Relaxed structures from a DFT study of CCC adsorbed on Al/Cu-terminated θ-CuAl2(101)

They can include metastable forms and reference structures, such as a clean host or a free molecule. Learned potentials proposed many of the starting structures, and made any amorphous part.

A slab (Al48C3Cu24), relaxed in rev-vdW-DF2 with the first 30 atoms held:
75
Lattice="12.0884 0 0 -3.0221 11.6434 0 0 0 20" pbc="T T F"
Al 3.979 2.763 6
Al 10.023 2.763 6
Al 0.957 6.644 6
Al 7.001 6.644 6
Al -2.065 10.525 6
Al 3.979 10.525 6
Cu 0 1.254 6.348
Cu 6.044 1.254 6.348
Cu 3.022 5.135 6.348
Cu 9.066 5.135 6.348
Cu 0 9.016 6.348
Cu 6.044 9.016 6.348
Al 0.957 3.626 6.696
Al 7.001 3.626 6.696
Al 3.979 7.507 6.696
Al 10.023 7.507 6.696
Al 0.957 11.388 6.696
Al 7.001 11.388 6.696
Al 2.065 1.235 7.896
Al 8.11 1.235 7.896
Al -0.957 5.116 7.896
Al 5.088 5.116 7.896
Al 2.065 8.997 7.896
Al 8.11 8.997 7.896
Cu 3.022 3.607 8.244
Cu 9.066 3.607 8.244
Cu 0 7.488 8.244
Cu 6.044 7.488 8.244
Cu 3.022 11.369 8.244
Cu 9.066 11.369 8.244
Al 5.063 2.069 8.597
Al 11.111 2.075 8.603
Al 2.029 5.95 8.597
Al 8.109 5.976 8.582
Al -0.986 9.847 8.58
Al 5.065 9.84 8.59
Al 3.968 7.441 9.716
Al 0.951 11.334 9.737
Al 0.946 3.56 9.751
Al 7.027 3.558 9.793
Al 10.05 7.461 9.764
Al 7.005 11.336 9.751
Cu 6.092 5.921 10.121
Cu 9.035 9.811 10.14
Cu 9.045 2.033 10.152
Cu 2.995 2.059 10.188
Cu 0.005 5.914 10.181
Cu 2.991 9.767 10.161
Al 4.138 4.33 10.377
Al 0.927 8.292 10.444
Al 7.074 0.414 10.471
Al 0.978 0.475 10.457
Al 10.039 4.349 10.538
Al 6.988 8.273 10.492
Al 5.068 1.817 11.646
Al 11.034 1.92 11.671
Al 8.046 5.895 11.672
Al 5.015 9.683 11.689
Al -1.034 9.753 11.662
Cu 3.017 0.414 12.045
Cu 9.07 0.351 12.034
Cu 9.047 8.216 12.018
Cu 6.128 4.189 12.14
Cu -0.078 4.252 12.096
Cu 2.952 8.159 12.065
Al 4.797 6.591 12.22
Al -1.429 6.467 12.344
Al 1.62 10.266 12.33
Al 1.545 2.359 12.393
Al 7.717 2.393 12.36
C 4.22 4.667 12.415
Al 7.698 10.261 12.355
Al 1.362 6.326 12.469
C 2.985 4.461 12.846
C 1.703 4.347 13.065

A slab (Al48C3Cu24), relaxed in rev-vdW-DF2 with the first 30 atoms held:
75
Lattice="12.0884 0 0 -3.0221 11.6434 0 0 0 20" pbc="T T F"
Al 3.979 2.763 6
Al 10.023 2.763 6
Al 0.957 6.644 6
Al 7.001 6.644 6
Al -2.065 10.525 6
Al 3.979 10.525 6
Cu 0 1.254 6.348
Cu 6.044 1.254 6.348
Cu 3.022 5.135 6.348
Cu 9.066 5.135 6.348
Cu 0 9.016 6.348
Cu 6.044 9.016 6.348
Al 0.957 3.626 6.696
Al 7.001 3.626 6.696
Al 3.979 7.507 6.696
Al 10.023 7.507 6.696
Al 0.957 11.388 6.696
Al 7.001 11.388 6.696
Al 2.065 1.235 7.896
Al 8.11 1.235 7.896
Al -0.957 5.116 7.896
Al 5.088 5.116 7.896
Al 2.065 8.997 7.896
Al 8.11 8.997 7.896
Cu 3.022 3.607 8.244
Cu 9.066 3.607 8.244
Cu 0 7.488 8.244
Cu 6.044 7.488 8.244
Cu 3.022 11.369 8.244
Cu 9.066 11.369 8.244
Al 5.066 2.091 8.614
Al 11.11 2.055 8.577
Al 2.038 5.969 8.6
Al 8.092 5.985 8.572
Al -0.974 9.846 8.576
Al 5.089 9.871 8.596
Al 0.957 3.563 9.722
Al 3.997 7.465 9.748
Al 7.024 3.608 9.764
Al 10.021 7.461 9.756
Al 0.952 11.33 9.752
Al 7.026 11.328 9.805
Cu 9.032 1.998 10.098
Cu 3.011 9.819 10.147
Cu 9.05 9.792 10.133
Cu 2.945 2.038 10.159
Cu -0.04 5.94 10.173
Cu 6.051 5.93 10.157
Al 10.097 4.351 10.431
Al 0.946 0.442 10.513
Al 6.992 0.478 10.481
Al 3.924 4.399 10.5
Al 0.953 8.298 10.477
Al 7.022 8.264 10.491
Al 5.059 9.771 11.642
Al 11.066 1.934 11.702
Al 4.9 1.96 11.714
Al 2.007 5.969 11.66
Al -1.027 9.709 11.688
Cu 2.992 0.369 12.034
Cu 0.164 4.294 11.996
Cu 5.933 4.319 12.027
Al 7.882 5.947 12.008
Cu 3.047 8.224 12.025
Cu 9.069 8.182 12.026
Cu 9.081 0.424 12.178
Al 7.42 2.447 12.254
Al 1.636 10.27 12.336
Al 1.611 2.406 12.396
C 9.539 4.803 12.438
Al -1.358 6.446 12.375
Al 4.665 6.433 12.354
Al 7.705 10.217 12.376
C 9.44 3.534 12.899
C 9.3 2.247 13.04

A slab (Al48C3Cu24), relaxed in rev-vdW-DF2 with the first 30 atoms held:
75
Lattice="12.0884 0 0 -3.0221 11.6434 0 0 0 20" pbc="T T F"
Al 3.979 2.763 6
Al 10.023 2.763 6
Al 0.957 6.644 6
Al 7.001 6.644 6
Al -2.065 10.525 6
Al 3.979 10.525 6
Cu 0 1.254 6.348
Cu 6.044 1.254 6.348
Cu 3.022 5.135 6.348
Cu 9.066 5.135 6.348
Cu 0 9.016 6.348
Cu 6.044 9.016 6.348
Al 0.957 3.626 6.696
Al 7.001 3.626 6.696
Al 3.979 7.507 6.696
Al 10.023 7.507 6.696
Al 0.957 11.388 6.696
Al 7.001 11.388 6.696
Al 2.065 1.235 7.896
Al 8.11 1.235 7.896
Al -0.957 5.116 7.896
Al 5.088 5.116 7.896
Al 2.065 8.997 7.896
Al 8.11 8.997 7.896
Cu 3.022 3.607 8.244
Cu 9.066 3.607 8.244
Cu 0 7.488 8.244
Cu 6.044 7.488 8.244
Cu 3.022 11.369 8.244
Cu 9.066 11.369 8.244
Al 5.073 2.088 8.587
Al 11.096 2.084 8.601
Al 2.043 5.972 8.582
Al 8.107 5.964 8.596
Al -0.95 9.839 8.611
Al 5.102 9.86 8.584
Al 10.039 7.442 9.742
Al 3.98 7.46 9.738
Al 0.983 3.571 9.759
Al 6.972 3.558 9.789
Al 0.955 11.33 9.773
Al 7.014 11.347 9.83
Cu -0.005 5.928 10.133
Cu 6.045 5.958 10.121
Cu 3.034 9.811 10.114
Cu 9.076 9.803 10.147
Cu 3.055 2.058 10.174
Cu 9.002 2.054 10.196
Al 0.96 0.493 10.469
Al 10.033 4.419 10.491
Al 3.971 4.474 10.477
Al 7.079 8.249 10.454
Al 0.968 8.305 10.511
Al 6.989 0.517 10.552
Al 11.14 2.062 11.581
Al 5.115 9.692 11.598
Al 8.059 5.948 11.719
Al 2.018 5.952 11.665
Al -0.93 9.744 11.695
Cu 2.927 0.404 12.021
Al 4.864 2.267 11.95
Cu 0.057 4.341 12.028
Cu 6.018 4.445 12.021
Cu 9.147 8.175 12.031
Cu 3.027 8.29 12.04
Cu 9.251 0.406 12.153
Al -1.236 6.48 12.348
Al 4.681 6.511 12.335
Al 2.002 10.649 12.329
C 6.056 0.734 12.448
Al 1.679 2.54 12.367
Al 8.169 3.287 12.365
Al 7.759 10.193 12.386
C 7.177 1.155 13.112
C 8.283 1.691 13.502

A slab (Al48C3Cu24), relaxed in rev-vdW-DF2 with the first 30 atoms held:
75
Lattice="12.0884 0 0 -3.0221 11.6434 0 0 0 20" pbc="T T F"
Al 3.979 2.763 6
Al 10.023 2.763 6
Al 0.957 6.644 6
Al 7.001 6.644 6
Al -2.065 10.525 6
Al 3.979 10.525 6
Cu 0 1.254 6.348
Cu 6.044 1.254 6.348
Cu 3.022 5.135 6.348
Cu 9.066 5.135 6.348
Cu 0 9.016 6.348
Cu 6.044 9.016 6.348
Al 0.957 3.626 6.696
Al 7.001 3.626 6.696
Al 3.979 7.507 6.696
Al 10.023 7.507 6.696
Al 0.957 11.388 6.696
Al 7.001 11.388 6.696
Al 2.065 1.235 7.896
Al 8.11 1.235 7.896
Al -0.957 5.116 7.896
Al 5.088 5.116 7.896
Al 2.065 8.997 7.896
Al 8.11 8.997 7.896
Cu 3.022 3.607 8.244
Cu 9.066 3.607 8.244
Cu 0 7.488 8.244
Cu 6.044 7.488 8.244
Cu 3.022 11.369 8.244
Cu 9.066 11.369 8.244
Al 5.065 2.073 8.617
Al 11.126 2.095 8.569
Al 2.053 5.973 8.57
Al 8.1 5.964 8.584
Al -0.958 9.85 8.581
Al 5.085 9.852 8.587
Al 7.002 3.576 9.743
Al 3.998 7.452 9.743
Al 10.037 7.455 9.729
Al 0.989 3.586 9.789
Al 0.969 11.324 9.777
Al 7.009 11.324 9.771
Cu 9.03 2.059 10.149
Cu 6.054 5.927 10.146
Cu 3.033 9.822 10.133
Cu 9.058 9.781 10.133
Cu 3 2.063 10.223
Cu 0 5.928 10.152
Al 0.993 0.423 10.482
Al 4.031 4.379 10.515
Al 10.022 4.416 10.452
Al 0.98 8.285 10.487
Al 7.007 8.258 10.491
Al 7.032 0.53 10.551
Al 11.077 1.926 11.484
Al 2.094 5.941 11.567
Al 5.063 9.765 11.644
Al 5.113 2.025 11.721
Al 8.066 5.89 11.714
Al -0.99 9.733 11.669
Cu 3.074 8.217 12.021
Cu 9.08 8.182 12.024
Cu 3.092 0.398 12.053
Cu 9.086 0.4 12.146
Cu 6.072 4.337 12.055
Cu 0.064 4.435 12.058
Al -1.314 6.5 12.313
Al 4.736 6.451 12.343
Al 7.991 2.931 12.386
Al 7.708 10.22 12.36
Al 1.702 10.272 12.365
Al 1.577 2.28 12.474
C -0.158 2.824 13.206
C 9.459 2.029 13.346
C 10.68 2.472 13.53

A slab (Al48C3Cu24), relaxed in rev-vdW-DF2 with the first 30 atoms held:
75
Lattice="12.0884 0 0 -3.0221 11.6434 0 0 0 20" pbc="T T F"
Al 3.979 2.763 6
Al 10.023 2.763 6
Al 0.957 6.644 6
Al 7.001 6.644 6
Al -2.065 10.525 6
Al 3.979 10.525 6
Cu 0 1.254 6.348
Cu 6.044 1.254 6.348
Cu 3.022 5.135 6.348
Cu 9.066 5.135 6.348
Cu 0 9.016 6.348
Cu 6.044 9.016 6.348
Al 0.957 3.626 6.696
Al 7.001 3.626 6.696
Al 3.979 7.507 6.696
Al 10.023 7.507 6.696
Al 0.957 11.388 6.696
Al 7.001 11.388 6.696
Al 2.065 1.235 7.896
Al 8.11 1.235 7.896
Al -0.957 5.116 7.896
Al 5.088 5.116 7.896
Al 2.065 8.997 7.896
Al 8.11 8.997 7.896
Cu 3.022 3.607 8.244
Cu 9.066 3.607 8.244
Cu 0 7.488 8.244
Cu 6.044 7.488 8.244
Cu 3.022 11.369 8.244
Cu 9.066 11.369 8.244
Al 8.083 5.984 8.545
Al 5.074 2.076 8.607
Al 11.124 2.079 8.596
Al 2.072 5.968 8.606
Al -0.975 9.851 8.57
Al 5.081 9.858 8.577
Al 7.024 3.563 9.724
Al 10.035 7.457 9.733
Al 0.948 11.327 9.727
Al 0.987 3.547 9.767
Al 3.99 7.491 9.752
Al 7.02 11.317 9.756
Cu 0 5.922 10.134
Cu 3.015 9.806 10.13
Cu 9.06 9.805 10.128
Cu 9.053 2.032 10.172
Cu 3.071 2.063 10.208
Cu 5.995 5.976 10.177
Al 0.941 0.508 10.506
Al 6.966 0.484 10.496
Al 10.085 4.343 10.51
Al 3.966 4.429 10.458
Al 0.968 8.279 10.489
Al 6.991 8.297 10.501
Al 8.188 5.978 11.458
Al 11.084 1.993 11.688
Al 2.008 5.915 11.683
Al -1.012 9.74 11.665
Al 5.022 9.717 11.716
Al 4.971 1.726 11.898
Cu 6.276 4.382 11.886
Cu 9.143 0.348 12.01
Cu 2.93 0.37 12.041
Cu 0.045 4.313 12.034
Cu 2.987 8.242 12.038
Cu 9.118 8.207 12.023
Al -1.293 6.443 12.335
Al 1.681 10.355 12.323
Al 1.662 2.511 12.367
Al 7.739 10.245 12.366
Al 7.708 2.2 12.51
Al 4.61 6.548 12.473
C 5.986 2.793 13.246
C 5.566 4 13.743
C 5.245 5.239 13.738
